Crystal  System  Method  Remark  Result
amorphous HfO2 film on amorphous SiO2  Hf atom (bonded to 6 O at 2.01 to 2.21 Å; bonded to the added O; 1.4 Å into the amorphous HfO2 from the interface) at interstitial O (charge +2; 1.8 Å into the amorphous HfO2 from the interface) in a stack  r2SCAN ΔSCF on HSE06 geometries  atoms' shifts narrowly missed their lab check; one small model of the interface; includes a wider rearrangement of the stack; atoms move off their sites; the frozen core made Hf's shifts 21% too large in test molecules  Hf 4f binding energy shift relative to the average inside the defect-free amorphous HfO2 0.59 eV
o-Hf0.5Zr0.5O2(100) on a-SiO2  Hf atom (bonded to 6 O at 1.93 to 2.52 Å; 2.4 Å from the defect's centre; 1.4 Å into the orthorhombic Hf0.5Zr0.5O2 from the interface) at an O vacancy (charge +2; 0.4 Å into the orthorhombic Hf0.5Zr0.5O2 from the interface) in a stack  HSE06 ΔSCF  atoms' shifts narrowly missed their lab check; one small model of the interface; the alloy is an ordered stand-in; the frozen core made Hf's shifts 21% too large in test molecules; not converged with the cell's size  ΔBE Hf 4f vs. the mean reference line in pristine orthorhombic Hf0.5Zr0.5O2 0.19 eV
amorphous HfO2 on single-layer WS2  Hf atom (bonded to 5 O at 1.92 to 2.19 Å; 2.5 Å from the defect's centre; 6.7 Å into the amorphous HfO2 from the interface) at an O vacancy (charge +2; 5.2 Å into the amorphous HfO2 from the interface) in a stack  HSE06 ΔSCF on HSE06+D3(BJ) geometries  atoms' shifts narrowly missed their lab check; one small model of the interface; includes a wider rearrangement of the stack; the frozen core made Hf's shifts 21% too large in test molecules  Hf 4f chemical shift relative to the same atom in the absence of the defect 0.71 eV
HfO2/SiO2 dielectric stack on the (001) surface of Si0.75Ge0.25 constrained in plane to the Si lattice constant  Hf atom (bonded to 6 O at 1.98 to 2.35 Å; 3.7 Å into the amorphous HfO2 from the SiO2/HfO2 interface nearest the channel's lower face) in a stack  HSE06 ΔSCF  atoms' shifts narrowly missed their lab check; one small model of the interface; the alloy is an ordered stand-in; a final state kept from drawing electrons into an empty level; the frozen core made Hf's shifts 21% too large in test molecules  Hf 4f binding energy shift relative to the average inside the amorphous HfO2 -0.23 eV
m-hafnium dioxide  Os_Hf, charge -2, atom: Hf with 7 O at 1.96 to 2.27 Å, 3.9 Å from the defect  r2SCAN ΔSCF  such values missed their lab check, which had only other elements; the frozen core may make Hf's shifts 10 to 20% too large  ΔEB(Hf 4f) relative to the perfect crystal -0.92 eV; Hf 4f BE shift due to initial-state effects, relative to the perfect lattice -0.63 eV; ΔEB(Hf 4f) due to final-state effects (vs. the pristine host) -0.29 eV
m-HfO2(010) between Pt(111) electrodes  Hf atom (bonded to 7 O at 2.08 to 2.22 Å; 1.9 Å from the defect's centre; 5.1 Å into the monoclinic HfO2(010) from the electrode's outer plane) at an O vacancy (4.1 Å into the monoclinic HfO2(010) from the electrode's outer plane) in a stack  LAK ΔSCF on r2SCAN geometries  atoms' shifts narrowly missed their lab check; one small model of the interface; atoms move off their sites; the defect has rebonded away from its first site; the frozen core made Hf's shifts 21% too large in test molecules  Hf 4f chemical shift relative to the same atom in the absence of the defect 0.37 eV
HfO2/SiO2 on Si(110)  Hf atom (bonded to 6 O at 1.94 to 2.44 Å; 2.0 Å from the defect's centre; 3.4 Å into the amorphous HfO2 from the SiO2/HfO2 interface nearest the channel's upper face) at an O vacancy (charge +2; 3.5 Å into the amorphous HfO2 from the SiO2/HfO2 interface nearest the channel's upper face) in a stack  HSE06 ΔSCF  atoms' shifts narrowly missed their lab check; one small model of the interface; includes a wider rearrangement of the stack; atoms move off their sites; the defect has rebonded away from its first site; without the defect, a final state kept from drawing electrons into an empty level; a final state kept from drawing electrons into an empty level; the frozen core made Hf's shifts 21% too large in test molecules  Hf 4f chemical shift relative to the same atom in the absence of the defect 0.56 eV
hexagonal germanium oxide  Hf_Ge-V_O, charge +2, atom: Hf with 6 O at 1.89 to 2.65 Å, part of the defect  r2SCAN ΔSCF  such values missed their lab check, which had only other elements; the frozen core may make Hf's shifts 10 to 20% too large  Hf 4f core-level binding energy shift relative to substitutional Hf on the Ge site in charge state 0 1.42 eV; initial-state contribution to the Hf 4f core-level shift relative to substitutional Hf on the Ge site in charge state 0 1.47 eV; final-state relaxation contribution to the Hf 4f BE shift (reference: Hf on the Ge sublattice at charge 0) -0.05 eV